Simulation summary

Mg substituting for one Al atom at a depth of 4.4 Å in Al/Ir-terminated IrAl(110) by rev-vdW-DF2 (remark: this method missed its lab check on pure metals) -> substitution energy (Mg taken from solid Mg, Al returned to solid Al) 0.75 eV
the gas-phase dissociative electron attachment e⁻ + WMe5 → WMe4⁻ + CH3 by B2GP-PLYP-D3(BJ)//ωB97X-D3(BJ) (remark: not checked against measurements) -> thermochemical threshold energy at 0 K 1.64 eV
gaseous HfF4(NMe3), name: tetrafluoro(trimethylamine)hafnium by ωB97X-D3(BJ) -> Hf-F distance (center to ligand) 1.930 Å, Hf-N distance 2.407 Å, smallest F-Hf-F angle 99 degrees, largest F-Hf-F angle 118 degrees, smallest F-Hf-N angle 81 degrees, largest F-Hf-N angle 180 degrees
a free-standing (100) film of 12 cation layers cut from monoclinic (P21/c) HfO2, bare by LDA on r2SCAN+rVV10 geometries (remark: not checked against measurements) -> surface energy (mean of both faces) 2.0 J/m², energy relative to the bulk monoclinic (P21/c) phase 287.8 meV per cation, magnitude of the difference between its faces' vacuum levels 0.00 eV
Al2La2I in No. 194, DFT-r2SCAN optimised crystal structure by r2SCAN + Boltzmann transport with a constant mean free path (remark: not checked against measurements; without dispersion, so weakly bound layers or chains may lie too far apart) -> transverse orbital magnetoresistance Δρ/ρ (averaged over three axes, with field times mean free path at 100 T nm) 0.53 %, transverse orbital magnetoresistance Δρ/ρ (averaged over three axes, with field times mean free path at 1000 T nm) 30 %, longitudinal orbital magnetoresistance Δρ/ρ (averaged over three axes, with field times mean free path at 100 T nm) 0.41 %, longitudinal orbital magnetoresistance Δρ/ρ (averaged over three axes, with field times mean free path at 1000 T nm) 12 %
interfacial Si dangling bond with two Si and one Ge neighbours at HfO2/SiO2 on Si0.75Ge0.25(001) coherently strained to Si, 0.4 Å into the Si0.75Ge0.25 from interface 1, the upper (001) face of Si0.75Ge0.25 against SiO2, total charge 0, reaction: Si• + H2O → Si-OH + H by RPBE (remark: one path at one site in one model; the released atom ends up bonded, not free; an end point may not be fully relaxed; the start differs between HSE06 and r2SCAN; not checked against measurements) -> forward barrier 0.90 eV
gas-phase electron-impact dissociative ionization SnH2(CO) + e⁻ → CO⁺ + SnH2 + 2e⁻ by r2SCAN-D4//ωB97X-D3(BJ) (remark: not checked against measurements) -> thermochemical threshold energy at 0 K 14.45 eV
SiO2 on Si(001), model 2, Si dangling bond (backed by three Si, a centre of the Pb family) near the interface, 1.1 Å into the Si from interface 1, total charge 0, reaction: Si• + H2 → Si-H + H by HISS (remark: one path at one site in one model; the released atom ends up bonded, not free; the same calculation in HSE06 missed its lab check) -> forward barrier 1.08 eV
diamond cubic elemental silicon in No. 227, interstitial Al atom (Al_i), lowest-energy configuration for each charge state by r2SCAN -> isotropic principal value of the elastic dipole (positive if it expands the crystal) (charge +1, Fermi level at the valence band top) 7.2 eV
V_O defect in the interface region of a-HfO2 on a-InGa3Zn2O8, site with 1 Ga, 1 Hf and 1 Zn neighbors in amorphous InGa3Zn2O8, 0.7 Å away from interface 2 by HSE06 (remark: one site in one model; this method missed its lab check) -> isotropic Ga-69 hyperfine coupling of the atom with the most spin (charge state +1) 3013.5 MHz
Mo(N(CH3)2)3 adsorbed on Si-terminated tetragonal MoSi2(112) precovered with 14.5 Si per nm², surface cell area 1.65 nm² by r2SCAN+rVV10//rev-vdW-DF2 (remark: the same calculation in rev-vdW-DF2 missed its lab check on clean surfaces; the surface itself rearranges; an adsorbed state may be short-lived; the search may have missed a lower arrangement of the layer) -> formation energy (against Mo(s), CH4(g), NH3(g) and H2(g)) 5.44 eV, change in adsorption energy from the clean surface (positive if weaker) 2.04 eV
beta-trisilicon tetranitride, B-H pair (B_Si–H_i), lowest-energy configuration for each charge state by DD-r2SCAN (remark: not checked against measurements) -> lowest principal value of the elastic dipole (positive if it expands the crystal) (charge 0) -10.8 eV, middle principal value of the elastic dipole (positive if it expands the crystal) (charge 0) -3.4 eV, highest principal value of the elastic dipole (positive if it expands the crystal) (charge 0) 6.4 eV
a regular O atom near the interface of amorphous Al2O3 on amorphous In3GaZn2O8, 0.4 Å into the amorphous Al2O3 from interface 2, total charge +1, reaction: O-H → H on another O, sought towards the channel's middle by r2SCAN + harmonic transition-state theory (remark: one path at one site in one model; only H's modes are counted; no tunnelling; not checked against measurements) -> kinetic isotope effect on the forward rate, hydrogen over deuterium (at 125 °C) 4.0, kinetic isotope effect on the forward rate, hydrogen over deuterium (at 400 °C) 2.4, kinetic isotope effect on the reverse rate, hydrogen over deuterium (at 125 °C) 4.0, kinetic isotope effect on the reverse rate, hydrogen over deuterium (at 400 °C) 2.4
anatase (titanium(IV) oxide), substitutional F impurity at the O site (F_O) by DD-RSH-CAM + a hydrogenic model with r2SCAN's band mass (remark: this method missed its lab check) -> transition level above valence band (+1/0) 4.66 eV, transition level below conduction band (+1/0) 0.00 eV
body-centered tetragonal indium metal, J ∥ [1-10] on (111), single crystal, Fuchs-Sondheimer-type diffuse surfaces with p = 0 by r2SCAN + a Boltzmann size-effect model (remark: not checked against measurements) -> square-wire resistivity at 295 K (5 nm wide) 24.7 μΩ cm, square-wire resistivity at 295 K (10 nm wide) 17.4 μΩ cm, square-wire resistivity at 295 K (20 nm wide) 13.6 μΩ cm
zincblende aluminium antimonide, interstitial H atom (H_i), in the q = -1 charge state by HSE06 (remark: rough, as an atom is too loosely held to be harmonic) -> stretching force constant between H and Al (the 2 nearest Al) 1.4 eV/Å², stretching force constant between H and Sb (the nearest Sb) 1.3 eV/Å², stretching force constant between H and Al (the 3rd to 4th nearest Al) -0.2 eV/Å², stretching force constant between H and Sb (the 2nd to 5th nearest Sb) 0.7 eV/Å², stretching force constant between H and Sb (the 6th nearest Sb) 0.1 eV/Å²